## Fe (elemental iron) in Fm-3m
DFT-r2SCAN results
remark: doubtful
electronic density of states near the Fermi level (within about 0.2 eV): 1.542 states/eV per atom
average band velocity magnitude at EF: 3.890 10⁵ m/s

## Fe2Pd in I4/mmm, on the lattice of Fe2Ni
DFT-PBE results
electronic density of states near the Fermi level (within about 0.2 eV): 1.349 states/eV per atom
average band velocity magnitude at EF: 2.436 10⁵ m/s
spin polarization near the Fermi level: -33.02 %
max. atomic spin moment ms: 2.470 μ_B

## NbW2Mo in Pmmm, -1.5% biaxial strain in the (001) plane
LAK results
electronic density of states near the Fermi level (within about 0.2 eV): 0.387 states/eV per atom
average band velocity magnitude at EF: 7.799 10⁵ m/s

## Mn2PtNi5 in P4/mmm
DFT-r2SCAN results
electronic density of states near the Fermi level (within about 0.2 eV): 0.471 states/eV per atom
spin polarization near the Fermi level: -19.46 %
max. atomic spin moment ms: 3.646 μ_B

## Cu2Zn in I4/mmm, on the lattice of Ag2Zn
DFT-PBE results
electronic density of states near the Fermi level (within about 0.2 eV): 0.333 states/eV per atom
average band velocity magnitude at EF: 10.22 10⁵ m/s

## TaNbP2 in P4/mmm
DFT-r2SCAN results
remark: doubtful
electronic density of states near the Fermi level (within about 0.2 eV): 0.677 states/eV per atom
average band velocity magnitude at EF: 6.591 10⁵ m/s

## SrSbP in P4/nmm, +2.4% biaxial strain in the (001) plane, other dimensions held
DFT-PBEsol results
remark: doubtful: the k-mesh, or the interpolation on it, may be too coarse
electronic density of states near the Fermi level (within about 0.2 eV): 0.113 states/eV per atom

## Pd2Ni2GeSi3 in Pm, -1.5% biaxial strain in the (001) plane
DFT (LDA) results
electronic density of states near the Fermi level (within about 0.2 eV): 0.350 states/eV per atom

## L12 LaPb3 in Pm-3m, +2% biaxial strain in the (001) plane
DFT (LDA) results
electronic density of states near the Fermi level (within about 0.2 eV): 0.647 states/eV per atom
average in-plane stress (tensile positive): 1.222 GPa

## InAlAs2 in P-3m1, on the lattice of GaAlAs2
DFT-PBEsol results
electronic density of states near the Fermi level (within about 0.2 eV): 0.298 states/eV per atom
average band velocity magnitude at EF: 6.839 10⁵ m/s

## ScZn3C2 in P6/mmm
DFT-PBE results
remark: doubtful
electronic density of states near the Fermi level (within about 0.2 eV): 0.429 states/eV per atom

## Ti6InAlC2 in P4/mmm, +6.75% shear strain between [001] and [100]
DFT-r2SCAN results
electronic density of states near the Fermi level (within about 0.2 eV): 0.639 states/eV per atom
E_strain: 19.26 meV atom⁻¹
tangential stress: 5.980 GPa

## Hf3TiN4 in Pm-3m
TPSS results
electronic density of states near the Fermi level (within about 0.2 eV): 0.371 states/eV per atom

## Ni4Bi3Sb in P-6m2, on the lattice of Pd4Bi3Sb
DFT-PBEsol results
electronic density of states near the Fermi level (within about 0.2 eV): 0.737 states/eV per atom

## PdNi3 in P4/mmm, -3.6% uniaxial strain along [110], other dimensions held
AM05 results
electronic density of states near the Fermi level (within about 0.2 eV): 1.758 states/eV per atom
spin polarization near the Fermi level: -77.32 %
max. atomic spin moment ms: 0.685 μ_B

## NbSbBr in P-6m2, +0.5% biaxial strain in the (0001) plane
DFT (LDA) results
electronic density of states near the Fermi level (within about 0.2 eV): 0.694 states/eV per atom